monoclinic ordered CdGeAs1.5P0.5 [C2] (temperature: 300) was studied in Boltzmann equation in PET-MAD, on a structure that the potential relaxed and DFT didn't, where its average phonon thermal conductivity at 300 K from Boltzmann transport with an ML potential equals 7.67 W/m·K, its MLIP-BTE lattice thermal conductivity κL in the best-conducting direction at 300 K equals 8.03 W/m·K, its LTC in the most thermally resistive direction at 300 K from the phonon Boltzmann equation with MLIP force constants equals 7.13 W/m·K, its highest-to-lowest directional ratio of lattice thermal conductivity κl at 300 K obtained by solving the BTE with a machine learning potential (MLP) equals 1.13, its orientation-averaged phonon thermal conductivity at 300 K excluding phonon-isotope scattering (BTE with MLIP force constants) equals 7.79 W/m·K and its average phonon linewidth-to-frequency ratio at 300 K from the Boltzmann transport equation with a machine-learned interatomic potential equals 1.20 %. Within Boltzmann equation in PET-MAD, on a structure that the potential relaxed and DFT didn't, cubic MoSI [F-43m] (temperature: 300) is found to have an average phonon thermal conductivity at 300 K from Boltzmann transport with an ML potential of 3.55 W/m·K, a MLIP-BTE lattice thermal conductivity κL in the best-conducting direction at 300 K of 3.55 W/m·K, a LTC in the most thermally resistive direction at 300 K from the phonon Boltzmann equation with MLIP force constants of 3.55 W/m·K, a highest-to-lowest directional ratio of lattice thermal conductivity κl at 300 K obtained by solving the BTE with a machine learning potential (MLP) of 1.00, an orientation-averaged phonon thermal conductivity at 300 K excluding phonon-isotope scattering (BTE with MLIP force constants) of 3.58 W/m·K and an average phonon linewidth-to-frequency ratio at 300 K from the Boltzmann transport equation with a machine-learned interatomic potential of 1.29 %.